Within optB88-vdW//rev-vdW-DF2, the reaction Ru(CH2CHCH2)2(cod)* → Ru(CH2CHCH2)2* + cod* on Ru(0001) precovered with 7.5 NH per nm² (1.59 nm² cell, cod: 1,5-cyclooctadiene) (remark: the same calculation in rev-vdW-DF2 missed its lab check on clean surfaces' barriers; the layer has a lower arrangement that the search missed; it binds differently on the clean surface; the clean surface's value is doubtful) is found to have a ΔE<sub>a</sub>,app (covered − clean), with gas-phase reference states of 1.09 eV. the reaction CH3OH* → CH3* + OH* on Mo(110) precovered with 2.3 (Cp) per nm² (1.75 nm² cell) was studied in rev-vdW-DF2 (remark: this method missed its lab check on clean surfaces' barriers; the clean surface's cell may differ in width), where its ΔE<sub>a</sub>,app (covered − clean), with gas-phase reference states equals 0.06 eV. Within r²SCAN+rVV10//rev-vdW-DF2, the surface step H<sub>2</sub>* + Cl* → HCl* + H* on an Ir(111) slab carrying 7.8 preadsorbed Cl atoms per nm² (surface cell area 1.03 nm²) (remark: the same calculation in rev-vdW-DF2 missed its lab check on clean surfaces' barriers; the layer rearranges into a higher form than its reference, and a lower one may exist; the search may have missed a lower arrangement of the layer; it binds differently on the clean surface; the clean surface's value is doubtful) is found to have a ΔE<sub>a</sub>,app (covered − clean), with gas-phase reference states of 0.90 eV.